Calculated properties

Task: estimate the TASK result for Al substituting for Hg (site 3 of 3) in BeHg3S4 (P1) (1 in 12).
Answer: computed largest gap near E_F 1.424 eV and computed energy gap between occupied and unoccupied states 0.000 eV